DFT results

We ran DFT-r2SCAN on La3Mn2S6Cl in P21 and found that its net magnetic moment μ is 0.00 μB per atom.